| compound | system | functional | remark | result |
|---|---|---|---|---|
| gas-phase reaction Al(C2H5)2(CH3) → Al(C2H5)2 + CH3 | - | ωB97M-V//PBE0-D3(BJ) | not checked against measurements | reaction enthalpy Δ_rH at T = 298 K 355.5 kJ mol⁻¹ |
| gas-phase reaction Al(CH2CHCH2)(CH3)2 → Al(CH2CHCH2)(CH3) + CH3 | - | PBE0-D3(BJ) | not checked against measurements | reaction enthalpy Δ_rH at T = 298 K 316.4 kJ mol⁻¹; reaction entropy change, ΔS_r, at 298 K and 1 bar 146 J/(mol K) |
| gas-phase reaction Rh(hfac)(CO)2 + H2 → RhH(CO)2 + Hhfac | hfac: hexafluoroacetylacetonato | PBE0-D3(BJ) | not checked against measurements | reaction enthalpy ΔH_r at T = 298 K 150.9 kJ mol⁻¹; ΔS(298 K, 1 bar) for the reaction 92 J/(mol K) |
| ligand-exchange pathway from Si(CH3)4 + Si2H6 to SiH(CH3)3 + CH3SiH2SiH3 in the gas phase | - | ωB97M-V//ωB97X-D3(BJ) | not checked against measurements | enthalpy change of the reaction at 298 K 7.7 kJ mol⁻¹; Gibbs free energy of reaction at 100 °C and 1 bar -2.9 kJ mol⁻¹; Gibbs free energy of reaction at 200 °C and 1 bar -5.4 kJ mol⁻¹; Gibbs free energy of reaction at 300 °C and 1 bar -7.9 kJ mol⁻¹; Gibbs free energy of reaction at 400 °C and 1 bar -10.3 kJ mol⁻¹ |
| gas-phase reaction Al(dmap)(CH3)2 → Al(dmap)(CH3) + CH3 | dmap: 1-dimethylamino-2-propoxide | optB88-vdW//PBE0-D3(BJ) | not checked against measurements | reaction enthalpy Δ_rH at T = 298 K 342.0 kJ mol⁻¹ |
| gas-phase reaction between BBr3 and CH3 yielding BBr2 and CH3Br by abstraction | - | PBE0-D3(BJ)//ωB97X-D3(BJ) | - | enthalpy change of the reaction at 298 K 116.6 kJ mol⁻¹ |
| gas-phase reaction WO2HBr → WO2 + HBr | - | r2SCAN-D4//PBE0-D3(BJ) | not checked against measurements | reaction enthalpy ΔH_r at T = 298 K 385.0 kJ mol⁻¹ |
| gas-phase reaction SeH(NiPr2) → Se + HNiPr2 | - | PBE0-D3(BJ) | not checked against measurements | reaction enthalpy ΔH_r at T = 298 K 120.5 kJ mol⁻¹; ΔS(298 K, 1 bar) for the reaction 136 J/(mol K) |
| the gas-phase reaction SeH(nPr) → Se + C3H8 | - | PBE0-D3(BJ) | not checked against measurements | reaction enthalpy ΔH_r at T = 298 K 161.0 kJ mol⁻¹; ΔS(298 K, 1 bar) for the reaction 110 J/(mol K) |
| gas-phase reaction Ir(thd)(CO)2 + H2 → IrH(CO)2 + Hthd | thd: 2,2,6,6-tetramethyl-3,5-heptanedionato | PBE0-D3(BJ) | not checked against measurements | reaction enthalpy ΔH_r at T = 298 K 176.1 kJ mol⁻¹; ΔS(298 K, 1 bar) for the reaction 94 J/(mol K) |
| gas-phase reaction TaBr5 + HF → TaFBr4 + HBr | - | ωB97M(2)//PBE0-D3(BJ) | - | reaction enthalpy ΔH_r at T = 298 K -26.9 kJ mol⁻¹ |
| gas-phase reaction BH2(vinyl) → BH3 + C2H2 | - | r2SCAN-D4//PBE0-D3(BJ) | not checked against measurements | reaction enthalpy ΔH_r at T = 298 K 221.4 kJ mol⁻¹ |